{"formula": "bare WC(0001), ending in W", "case": "full inhibitor layer of aniline (bound by aniline → C6H6N* + ½ H2), 0.88 nm² cell, 3.4 molecules per nm²", "xc": "r2SCAN+rVV10", "remark": "another form of the layer is likelier", "work function [eV]": 2.67}